Computed values

a-Ga-Zn-O (cation ratio Ga:Zn = 1:5), Ga atom (neighbours O at 1.90, 1.91, 1.92, 1.94 and 2.16 Å; nearest metal Zn at 2.75 Å; 4.41 Å from the defect) at an O vacancy (charge +1; the missing O was bonded to 1 Ga and 3 Zn; nearest metals Ga at 1.7 Å, Zn at 2.0 Å, Zn at 2.6 Å, Zn at 2.8 Å and Ga at 3.2 Å)
functional: r2SCAN meta-GGA
remark: a learned potential made the glass; this form is never the stable one in HSE06
l = 0 component of the spin population in the atom's PAW augmentation sphere: 0.001 electrons
p component of the local spin magnetization in the PAW sphere: 0.002 electrons
spin-up minus spin-down d occupation in the atom's PAW sphere: 0.001 electrons

a-In-Ga-O (cation ratio In:Ga = 1:5), Ga atom (neighbours O at 1.81, 1.81, 1.82 and 1.96 Å; nearest metal Ga at 3.10 Å; 3.5 Å from the defect) at an O vacancy with one H 3.0 Å away (charge 0; as H on metal; the missing O was bonded to 3 Ga; the metals nearest to the vacant site are Ga at 1.6 Å, Ga at 1.8 Å, Ga at 2.2 Å, Ga at 3.5 Å and Ga at 3.5 Å)
functional: HSE06 on r2SCAN geometries
remark: a learned potential made the glass; this form is never the stable one in HSE06
l = 0 component of the spin population in the atom's PAW augmentation sphere: 0.003 electrons
p component of the local spin magnetization in the PAW sphere: 0.005 electrons
spin-up minus spin-down d occupation in the atom's PAW sphere: 0.001 electrons